DFT results

crystal	system	theory	remark	nuclear quadrupole coupling constant C_Q of ¹⁷O [MHz]	asymmetry parameter η of the electric field gradient tensor
amorphous InGaZnO4	O atom (bonded to 1 Ga and 2 Zn; to 1 In, 1 Ga and 2 Zn without the defect; 3.36 Å from the defect) at an O vacancy (charge +2; the missing O was bonded to 1 In, 1 Ga and 1 Zn; nearest metals In at 2.2 Å, Ga at 2.4 Å, Zn at 2.7 Å, Zn at 2.8 Å and In at 3.2 Å)	r2SCAN	such values missed their lab check; a learned potential made the glass	5.26	0.27